{"compound": "SrBiPtO6", "space_group": "No. 149", "method": "r²SCAN", "remark": "metallic, and in good metals electrons carry most of the heat", "bulk modulus divided by modulus of rigidity": 2.55, "longitudinal speed of sound [km/s]": 4.44, "transverse acoustic velocity [km/s]": 2.25, "v_m [km/s]": 2.52, "T_Debye [K]": 304, "κ_L,min [W/m-K]": 0.81}
{"compound": "SrAg2S2", "space_group": "No. 164", "method": "HSE06", "calculated electronic band gap [eV]": 1.85}
{"compound": "Pb3GeO5", "space_group": "P21", "method": "r²SCAN", "electron effective mass along the b axis [m0]": 0.40, "conduction-band effective mass at 10° from [101] [m0]": 0.99, "conduction-band effective mass at 8° from [10−1] [m0]": 1.8}
{"compound": "RbAmS2", "space_group": "No. 166", "method": "r2SCAN+rVV10", "mean atomic volume [Å^3/atom]": 28.3}
{"compound": "LaPu2O6", "space_group": "No. 8", "method": "r2SCAN+U", "saturation magnetisation μ_0M_s [T]": 0.66}
{"compound": "Sm2Ru3Ge5", "space_group": "No. 72", "method": "r²SCAN", "400–700 nm absorption cross section per volume of a sphere in water in the small-particle limit [μm²/μm³]": 11, "700–1350 nm absorption cross section per volume of a sphere in water in the small-particle limit [μm²/μm³]": 5.1}
{"compound": "Cs2Al2ZrMo6O24", "space_group": "No. 2", "method": "r²SCAN", "mean atomic volume [Å^3/atom]": 16.7}
{"compound": "C11H11NO6", "space_group": "P-1", "method": "HSE06", "calculated minimum direct band gap [eV]": 3.89, "calculated band gap with SOC [eV]": 3.89}
{"compound": "TaWO5", "space_group": "No. 15", "method": "r2SCAN+U", "bulk modulus divided by modulus of rigidity": 2.13, "longitudinal speed of sound [km/s]": 6.50, "transverse acoustic velocity [km/s]": 3.49, "v_m [km/s]": 3.90, "T_Debye [K]": 505, "κ_L,min [W/m-K]": 1.4}
{"compound": "Y5Pd2Ga4", "space_group": "No. 55", "method": "r²SCAN", "d_NN(Pd–Ga) [Å]": 2.70, "d_NN(Y–Pd) [Å]": 2.82, "d_NN(Y–Ga) [Å]": 3.09}
{"compound": "Y4Ir2Cu", "space_group": "No. 166", "method": "r²SCAN", "enthalpy of formation [eV per atom]": -0.68}
{"compound": "ZrTi3Ni12", "space_group": "No. 123", "method": "r²SCAN", "d_NN(Ni–Ni) [Å]": 2.52, "d_NN(Ti–Ni) [Å]": 2.52, "d_NN(Zr–Ni) [Å]": 2.56}
{"compound": "Y2ScZrO", "space_group": "No. 123", "method": "r²SCAN", "number of electrons in occupied 4d states per Y atom": 2.2, "Y 4d-band center vs. E_F (occupied states) [eV]": -1.28, "number of electrons in occupied 3d states per Sc atom": 1.6, "Sc 3d-band center vs. E_F (occupied states) [eV]": -0.79, "number of electrons in occupied 4d states per Zr atom": 2.9, "Zr 4d-band center vs. E_F (occupied states) [eV]": -1.41}
{"compound": "ScCr4Al8", "space_group": "No. 139", "method": "r²SCAN", "3d-projected local density of states at the Fermi level per eV per scandium atom": 0.62, "3d-projected local density of states at the Fermi level per eV per chromium atom": 0.45, "3p-projected local density of states at the Fermi level per eV per aluminum atom": 0.16}
{"compound": "BaLaMnN4", "space_group": "No. 11", "method": "r²SCAN", "mean atomic volume [Å^3/atom]": 16.9}
{"compound": "Mg2Ru5SiP2", "space_group": "No. 127", "method": "r²SCAN", "average Bader volume of Mg [Å^3]": 5.5, "average Bader volume of Ru [Å^3]": 18.2, "average Bader volume of Si [Å^3]": 12.1, "average Bader volume of P [Å^3]": 12.7}